r2SCAN ΔSCF on r2SCAN+rVV10 geometries gives a surface Zn atom (bonded to 2 O and 2 F, and to O of the adsorbate; 2.6 Å below the adsorbate-free surface's top heavy atom) beside intact adsorbed acetic acid on fluorinated wurtzite ZnO(10-10) with 11.9 F per nm² (adsorbate coverage of 0.75 per nm²) (remark: its lab check passed, but had no case like this; the surface is metastable, as it has a lower form) a Zn 2p3/2 CLS relative to the substrate component of 0.47 eV, a ΔBE_initial(Zn 2p3/2) vs. substrate peak of -0.02 eV and a final-state (screening) contribution to the Zn 2p3/2 binding energy shift from the substrate line of 0.49 eV.